Computed values

AlPtCoTi (space group R3m), Sc-on-Ti substitution (ScTi), 1 out of 8 by HSE06 (remark: doubtful) -> net spin moment of the cell 0.249 μB, largest spin moment on one atom 1.836 μB